{"compound": "C/bcc-Mo(211) (8.2 atoms nm⁻², randomly deposited, then annealed)", "system": "mean over 2 configurations, 146 Å² surface unit cell", "method": "LAK + Boltzmann transport", "remark": "the same calculation in r2SCAN missed its lab check", "drift-momentum loss fraction 1 − p on electron scattering (specular = 0)": 0.760, "resistivity increase due to surface scattering times film thickness, per surface, for thick films, averaged over the direction of current flow [μΩ cm nm]": 9.01, "thickness-normalized surface resistivity contribution, Δρ·t per surface, thick film, [1-1-1] current direction [μΩ cm nm]": 7.81, "thickness-normalized surface resistivity contribution, Δρ·t per surface, thick film, [01-1] current direction [μΩ cm nm]": 10.21}
{"compound": "CsCl-structured IrAl(110) with a thin SiOCH capping layer made by melt-quenching", "system": "areal atomic density of layer 54 nm⁻², 2 samples averaged, 101 Å² periodic surface cell", "method": "PBEsol + spin-orbit coupling + Boltzmann transport", "remark": "the same calculation in r2SCAN missed its lab check on pure metals; a learned potential made the layer; a wider cell would probably scatter more", "drift-momentum loss fraction 1 − p on electron scattering (specular = 0)": 0.377, "resistivity increase due to surface scattering times film thickness, per surface, for thick films, averaged over the direction of current flow [μΩ cm nm]": 16.37, "thickness-normalized surface resistivity contribution, Δρ·t per surface, thick film, [001] current direction [μΩ cm nm]": 11.47, "thickness-normalized surface resistivity contribution, Δρ·t per surface, thick film, [1-10] current direction [μΩ cm nm]": 21.13}